DFT results

compound  case  method  remark  result
Si(111), with one H on each top Si atom  etch step (*Si)3SiBr + H2O(g) → (*Si)2SiBr(OH) + *SiH (H2O breaking the Si-Si back bond), 1.15 nm² cell  rev-vdW-DF2//r2SCAN+rVV10  not checked against measurements  adsorption energy E_ads before reaction (negative = exothermic) -0.17 eV; reaction energy from separated reactants to product 0.20 eV
NH2/NH-terminated β-Si3N4(0001) (6.0 and 6.0 nm⁻², respectively)  reaction N-Al(NH2)(OiPr)* + NH3 → N-Al(NH2)2* + iPrOH (co-reactant's ligand exchange; following N-H* + AlMe2(OiPr) → N-AlMe(OiPr)* + CH4 and then N-AlMe(OiPr)* + NH3 → N-Al(NH2)(OiPr)* + CH4; the grafted Al is bonded to one N and two NH2 of the surface), slab area 1.50 nm² per cell  RPBE//r2SCAN+rVV10  not checked against measurements; includes a rearrangement of the surface; other bonds change too  adsorption energy E_ads of the reactant (negative = exothermic) -0.82 eV
H-passivated Ge(111)  reaction CH3(g) + H* → CH4(g) (abstraction by a radical) at a surface Ge atom, periodic surface cell, 1.25 nm²  HSE06-D3(BJ)//r2SCAN+rVV10 with a ωB97M-V cluster correction  not checked against measurements  E_ads before reaction (negative = bound) -0.07 eV; E_rxn (separated products vs. separated reactants) -1.62 eV
amorphous SiO2 with 1.4 free OH per nm²  etch step (*O)2SiF2 + Cl2(g) → (*O)SiClF2 + *OCl (Cl2 breaking the Si-O back bond; once the site has reacted with 1 HF), at the Si that starts bonded to F at 1.58, F at 1.58, O at 1.59 and O at 1.61 Å, whose 1.61 Å bond breaks, 1.45 nm² cell  r2SCAN+rVV10  not checked against measurements; one patch of a glass that a learned potential made; one site of one small amorphous model; the surface is metastable, as it has a lower form  adsorption energy E_ads before reaction (negative = exothermic) -0.38 eV